Simulation summary

compound; theory; surface energy [J/m²]; expt.
lithium fluoride (100) surface; r2SCAN+rVV10; 0.5; surface energy = 0.34 J/m² ((100) face, 298 K)